Simulation summary

* Cd2MoN4W (P-6m2): SevenNet-0 (machine-learned potential) (remark: doubtful: it relaxed to a cell whose proportions differ from the given one's by over 8%) atomic volume 11.8 Å3/atom
* CaCd4O8Sr3 (Pm): r2SCAN atomic volume 14.9 Å3/atom